DFT results

We ran PBEsol on SbAs4 (space group C2/m) and found that its density of states within about 0.4 eV of the Fermi level is 0.148 states/eV per atom. When Zn_In in Ti2InN MAX phase (doped with 25% zinc) is calculated with SCAN, the density of states within about 0.4 eV of the Fermi level is 0.456 states/eV per atom. We ran PBEsol on tetragonal FeCo2Ni (space group P4/mmm) and found that its density of states within about 0.4 eV of the Fermi level is 0.982 states/eV per atom, its spin polarisation near the Fermi level is -42.04 %, its shear modulus (Hill average) is 106.8 GPa, its Young's modulus (Hill average) is 277.6 GPa, its elastic constant C11 is 308.1 GPa and its elastic constant C12 is 199.2 GPa. When tetragonal PdPb2 (space group I4/mcm) is calculated with PBEsol, the density of states within about 0.4 eV of the Fermi level is 0.484 states/eV per atom. When Bi_Si (site 2 of 5) in monoclinic ordered Si2.5Ge0.5C2 (space group Cm) (1-in-15 replacement) is calculated with PBE, the density of states within about 0.4 eV of the Fermi level is 0.150 states/eV per atom. We ran PBE on Hf2Zr4C3N3 (space group C2/m) and found that its density of states within about 0.4 eV of the Fermi level is 0.250 states/eV per atom. When monoclinic FeCoNi4B6 (space group Cm) is calculated with PBEsol, the density of states within about 0.4 eV of the Fermi level is 0.409 states/eV per atom, the spin polarisation near the Fermi level is -5.71 % and the largest spin moment on one atom is 0.672 μB. When monoclinic WGeSi (space group C2/m) is calculated with PBE, the density of states within about 0.4 eV of the Fermi level is 0.197 states/eV per atom. We ran r2SCAN on Mo_Nb (site 2 of 2) in trigonal NbSiC2 (space group P3m1) (1-in-8 replacement) and found that its density of states within about 0.4 eV of the Fermi level is 0.291 states/eV per atom. We ran WC on orthorhombic Au2SiP2 (space group Cmcm) and found that its density of states within about 0.4 eV of the Fermi level is 0.308 states/eV per atom. When a neutral W vacancy in tetragonal WSi2 (space group I4/mmm) (27-atom cell) is calculated with PBE, the density of states within about 0.4 eV of the Fermi level is 0.174 states/eV per atom. When Rb substituting for Ba in BaCaAl8 (space group Cmmm) (1 in 4) is calculated with PBE, the density of states within about 0.4 eV of the Fermi level is 0.285 states/eV per atom. When hexagonal Li6CuAl (space group P-6m2) is calculated with MS2, the density of states within about 0.4 eV of the Fermi level is 0.362 states/eV per atom. We ran LAK on tetragonal BaTi2As2O (space group P4/mmm) and found that its density of states within about 0.4 eV of the Fermi level is 0.529 states/eV per atom. When Heusler VCo2Sn is calculated with PBE, the density of states within about 0.4 eV of the Fermi level is 0.852 states/eV per atom and the largest spin moment on one atom is 1.049 μB. We ran PBE on Bi_Ta (site 2 of 2) in orthorhombic TaWN2 (space group Pmm2) (1-in-6 replacement) and found that its density of states within about 0.4 eV of the Fermi level is 0.355 states/eV per atom. When P substituting for C in TiTaC2 (space group R-3m) (1 in 14) is calculated with r2SCAN, the density of states within about 0.4 eV of the Fermi level is 0.300 states/eV per atom. We ran PBEsol on Mn substituting for Co in Co (space group Fm-3m) (6.25% Mn) and found that its density of states within about 0.4 eV of the Fermi level is 1.147 states/eV per atom, its spin polarisation near the Fermi level is -48.27 %, its net spin moment of the cell is 27.4 μB and its largest spin moment on one atom is 2.670 μB. We ran PBEsol on trigonal PtHgSi2 (space group P-3m1) and found that its density of states within about 0.4 eV of the Fermi level is 0.383 states/eV per atom. When Ta_Ti (8-fold site) in hexagonal Ti5Ge3 (space group P63/mcm) (1-in-20 replacement) is calculated with RPBE, the density of states within about 0.4 eV of the Fermi level is 0.701 states/eV per atom. We ran PBEsol on N_O (next to 2 Ru) in tetragonal Sr2TiRuO6 (space group P4/mmm) (1-in-24 replacement) (remark: doubtful: the average over energy may be far from the value at the Fermi level itself, and can even change the other way) and found that its density of states within about 0.4 eV of the Fermi level is 0.294 states/eV per atom. We ran PBE+D3(BJ) on P_Ge in cubic Si4Ge3C (space group P-43m) (1-in-24 replacement) and found that its density of states within about 0.4 eV of the Fermi level is 0.092 states/eV per atom. We ran r2SCAN on Cu substituting for Ni (site 4 of 5) in Fe8CoNi7 (space group P2/m) (14.3% Cu) and found that its density of states within about 0.4 eV of the Fermi level is 0.604 states/eV per atom, its spin polarisation near the Fermi level is -55.07 %, its net spin moment of the cell is 27.96 μB and its largest spin moment on one atom is 2.888 μB. When TiWBSe (space group P-6m2) is calculated with PBE+rVV10L, the density of states within about 0.4 eV of the Fermi level is 0.434 states/eV per atom.